We ran r²SCAN on Na substituting for Ag in AgNO3 (P21212) (1 in 8) and found that its energy of substitution is -3.5 eV.

We ran DD-RSH-CAM on mercury on the indium site (4-fold site) in monoclinic ordered In<sub>1.5</sub>Al<sub>0.5</sub>Se<sub>3</sub> (#8) (substitution level 1/12) (remark: doubtful) and found that its net magnetic moment of the simulation cell (spin only) is 1 μ_B.

When an ultrathin sheet of monoclinic Ge1 S1 Se1 Sn1 (#11) (1-layer-thick film) is calculated with r2SCAN+rVV10, the heat of formation is -0.3 eV per atom.

We ran HSE on the (001) orthorhombic Au1 Cu5 Pt6 surface (#71) (thickness t = 11.6 Å) and found that its WF is 5.3 eV.

We ran GGA-PBEsol on rhombohedral Cu3 Ni1 Se3 Te1 (#160) and found that its density of electronic states g(E) within roughly 0.4 eV on either side of the Fermi level is 0.740 states/eV per atom, its Hill shear modulus is 14.27 GPa, its aggregate Young's modulus Y (VRH) is 37.09 GPa, its highest Γ-point phonon frequency of the simulation cell is 235.6 1/cm, its Cu<sub>3</sub>NiTe<sub>4</sub>–Cu<sub>3</sub>NiSe<sub>4</sub> mixing energy (P-43m endmembers as reference) is -8.486 meV/atom and its ν (Hill average) is 0.300.

When the (11-20) trigonal Cs1 P2 Rb1 Zn2 surface (#164) (thickness t = 6.1 Å) is calculated with HLE16, the CBM depth below vacuum is 2.3 eV.

We ran HSE on neutral gallium on the antimony site (next to 1 Al and 3 Ga) in monoclinic Al2 Ga4 P3 Sb3 (#6) (24-atom supercell) and found that its theoretical energy separation between the highest filled and lowest empty states is 0.000 eV.

When cobalt on the rhodium site (next to 8 Hf and 6 Rh) in tetragonal Hf4 Mn1 Rh3 (#123) (substitution level 1/12) is calculated with GGA-PBEsol, the lattice parameter a is 3.205 angstrom, the c is 12.70 angstrom, the average distance from the dopant site to its 14 nearest neighbors is 2.944 angstrom and the volume change per atom is -0.606 %.

When neutral molybdenum on the iridium site (site 1 of 2) in orthorhombic Ir1 Mo3 Pt1 Ru1 (#38) (36-atom supercell) is calculated with r²SCAN, the mean radial shift ⟨Δr⟩ of the defect's first neighbours (negative if inward) is 0.003 angstrom and the maximum host-atom displacement Δr<sub>max</sub> is 0.026 angstrom.

When the (10-10) hexagonal N1 Ti2 Zn1 surface (#194) (thickness t = 5.2 Å) is calculated with GGA-PBEsol, the WF is 3.9 eV.

When the (11-20) rhombohedral Hf1 N4 Nb1 Zr2 surface (#160) (thickness t = 6.4 Å) is calculated with GGA-PBEsol, the E<sub>surf</sub> is 2.8 J/m2.

When KAuBr3 (C2/m) is calculated with PET-OMat-S+D3(BJ) (machine-learned potential), the heat of formation is -1.1 eV per atom.

When Ta3Zr3GaBi2 (P-62m) is calculated with SCAN, the theoretical E<sub>g</sub> is 0.0 eV.

When Co substituting for Ni (site 1 of 5) in MoMnNi14 (P4/mmm) (1 in 28) is calculated with r²SCAN, the density of electronic states g(E) within roughly 0.4 eV on either side of the Fermi level is 0.973 states/eV per atom, the near-E<sub>F</sub> spin polarization is -50.11 %, the net magnetic moment of the simulation cell (spin only) is 24.18 μ_B and the largest atomic spin magnetic moment is 3.782 μ_B.

We ran r²SCAN on platinum on the nickel site in cubic Ni1 Y2 Zn1 (#225) (substitution level 1/8) and found that its density of electronic states g(E) within roughly 0.4 eV on either side of the Fermi level is 0.635 states/eV per atom.

We ran rMS-RPBEl on MoCo3Ge4 (R3) and found that its density of electronic states g(E) within roughly 0.4 eV on either side of the Fermi level is 0.610 states/eV per atom, its near-E<sub>F</sub> spin polarization is -17.60 % and its largest atomic spin magnetic moment is 0.856 μ_B.